First-principles data

[r2SCAN] C54 TiSi₂, diffusion of the In_Ti-V_Ti complex, path: the lowest for long-range travel along one line (remark: a rival form or path lies close; not checked against measurements): activation volume for migration (positive when the barrier increases with pressure) = 9.6 Å³, dE_m/dε for in-plane biaxial strain, (001) plane (ε > 0 in tension) = -157 meV/%, strain sensitivity of the diffusion (migration) barrier, ∂E_m/∂ε, uniaxial stress along [100], tension positive = -66 meV/%
[r2SCAN + Boltzmann transport with a constant mean free path] monoclinic Ta₂PdSe₆ (space group C2/m), r2SCAN-relaxed structure, b < c < a (remark: this method missed its lab check; without dispersion, so weakly bound layers or chains may lie too far apart; the mean Hall coefficient's sign depends on the scattering that is assumed; the bands' parts of the mean Hall coefficient nearly cancel, so unequal scattering could change even its sign; so anisotropic that a polycrystal's value can lie far from the mean; numerically unsure, as it hardly conducts in one direction): ordinary Hall coefficient R_0 in the weak-field limit at 295 K, averaged over directions (negative for electron-like carriers) = -5.79 ×10⁻¹⁰ m³/C
[HSE06 on r2SCAN geometries] amorphous InGaZnO₄ with a low mass density of 5.53 g cm⁻³, O atom (bonded to 1 In, 1 Ga and 1 Zn at 1.89 to 2.04 Å), quenched, defect-free, sample ID 7 (remark: such values missed their lab check; a learned potential made the glass): ¹⁷O quadrupolar coupling constant C_Q = 4.52 MHz
[r2SCAN+rVV10] β-Si3N4(0001) with 6.0 NH2 and 6.0 NH per nm², reaction N-H* + SiMe(NMe2)3 → N-SiMe(NMe2)2* + HNMe2 (first ligand exchange), 1.50 nm² cell: zero-point vibrational energy (ZPVE) correction to the barrier height, measured from the adsorbed state = 0.06 eV, ZPE(TS) − ZPE(separated reactants) = 0.08 eV, ZPE correction to the adsorption energy of the unreacted adsorbed state = 0.02 eV, difference in zero-point energy between the separated products and the separated reactants (products minus reactants) = -0.01 eV
[HSE06 on r2SCAN geometries] amorphous Ga-Zn oxide (Ga:Zn = 1:5), Zn atom (neighbours O at 1.81, 1.86 and 2.03 Å; nearest metal Zn at 2.76 Å; 4.17 Å from the defect) at an O vacancy (charge +1; the missing O was bonded to 4 Zn; nearest metals Zn at 1.8 Å, Zn at 1.9 Å, Zn at 2.0 Å, Zn at 2.4 Å and Zn at 3.1 Å) (remark: a learned potential made the glass; this form is never the stable one in HSE06): site-projected s spin magnetisation (PAW sphere) = 0.004 electrons, p-projected spin density integrated over the atomic PAW sphere = 0.002 electrons, n_d↑ − n_d↓ in the atom's PAW sphere = 0.000 electrons
[PBEsol] a single Co adatom on bare α-quartz SiO2(0001), closed by siloxane bridges (remark: the same calculation in r2SCAN+rVV10 missed its lab check on metal adatoms): ΔE_ads from the free atom (negative = exothermic) = -0.204 eV
[HSE06 ΔSCF on r2SCAN+rVV10 geometries] hydroxyl-covered monoclinic HfO₂(1̄11) with OH densities of 2.3 nm⁻² (terminal) and 2.3 nm⁻² (bridging), surface O atom (bonded to 3 Hf, and to Hf of the adsorbate; 1.3 Å below the adsorbate-free surface's top heavy atom) beside the adsorbed product of the step O-H* + Hf(OiPr)4 → O-Hf(OiPr)3* + iPrOH, 0.76 nm⁻² coverage (remark: its lab check passed, but had no case like this; the product may have lower forms): E_B(O 1s) (adsorbate-free surface E_vac = 0, calibrated to one experimental line) = 535.25 eV, O 1s core-level shift with respect to the substrate line = 0.05 eV
[PBE0-D3(BJ)] gas-phase reaction TaF3 → TaF2 + F (remark: a ground state's spin is unsure): molar reaction enthalpy at 298 K = 601.9 kJ mol⁻¹, reaction entropy at 298 K and 1 bar = 146 J/(mol K)
[RPBE//r2SCAN+rVV10] H adsorbed on clean Ni(100), coverage 12.5 nm⁻², in-plane supercell area: 0.96 nm2 (remark: its electronic state is in doubt; r2SCAN+rVV10 missed its lab check on level shifts): E_vac − E_F = 4.87 eV, work function change relative to the unmodified surface = 0.09 eV
[B2GP-PLYP-D3(BJ)//ωB97X-D3(BJ)] gas-phase dissociative ionization e⁻ + Ga(CH2tBu)Cl2 → GaCl2⁺ + CH2tBu + 2 e⁻ (remark: not checked against measurements): thermochemical threshold at 0 K = 11.27 eV
[harmonic transition-state theory on r2SCAN+rVV10//rev-vdW-DF2] reaction SiCH3* → CH3* + Si* on Si-terminated tetragonal MoSi2(112) (remark: the same calculation in rev-vdW-DF2 missed its lab check on barriers): log10 of the site-normalized backward rate constant in s⁻¹ at unit coverages, 300 °C = -0.1
[harmonic transition-state theory on r2SCAN+rVV10//rev-vdW-DF2] formation of cyclo[CH₂CH₂CH₂CHCH]* and H* from cyclo[CH₂CH₂CH₂CH₂CH]* on the Co(0001) facet (remark: the same calculation in rev-vdW-DF2 missed its lab check on barriers): log10(k_1/s⁻¹), forward step, T = 200 °C = 12.3, log10(k_1/s⁻¹), forward step, T = 300 °C = 12.4, log10(k_1/s⁻¹), forward step, T = 400 °C = 12.6, log10 of the site-normalized backward rate constant in s⁻¹ at unit coverages, 300 °C = 8.3
[HISS] O vacancy near the interface of an amorphous HfO₂ layer on a WS₂ monolayer, 5.2 Å inside amorphous HfO₂ from interface 1, site coordinated by 4 Hf, Fermi level at the valence band maximum of single-layer WS₂, relative to O₂ molecules (remark: one site in one model; includes a wider rearrangement of the stack; not converged with the cell's size; a lower structure may be missing; not checked against measurements): E_f (q = +2) = 0.00 eV
[harmonic transition-state theory on optB88-vdW//rev-vdW-DF2] the reaction NH3* → NH2* + H* on Al-terminated Al3Ta(110) (remark: the same calculation in rev-vdW-DF2 missed its lab check on barriers): log10(k_1/s⁻¹), forward step, T = 200 °C = 1.7, log10(k_1/s⁻¹), forward step, T = 300 °C = 3.5, log10(k_1/s⁻¹), forward step, T = 400 °C = 4.8, base-10 logarithm of the reactive sticking coefficient at 300 °C = -4.5
[r2SCAN + T-matrix and Boltzmann transport] c-BN, Mg interstitial defect (Mgᵢ), +2 charge state, excluding phonon scattering by free carriers (remark: this method missed its lab check on dopants that give free carriers; the defect's scattering is probably a little low): κ_ph (T = 300 K, n_def = 1 × 10¹⁷ cm⁻³) = 811 W/mK, lattice thermal conductivity κ_L (300 K, 1e18 defects/cm³) = 780 W/mK, phononic thermal conductivity at room temperature with 1 × 10¹⁹ defects per cubic centimetre = 609 W/mK, 300 K lattice thermal conductivity at a defect density of 1E20 cm-3 = 294 W/mK, k_L (300 K, defect conc. 1e21 cm⁻³) = 110 W/mK
[a collision-limit estimate on ωB97M-V//PBE0-D3(BJ)] gas-phase reaction NbF5(SMe2) → NbF5 + Me2S (remark: not checked against measurements): upper-limit estimate of log10(k_∞ / s⁻¹) at T = 200 °C = 8.4, upper-limit estimate of log10(k_∞ / s⁻¹) at T = 300 °C = 10.0, upper-limit estimate of log10(k_∞ / s⁻¹) at T = 400 °C = 11.1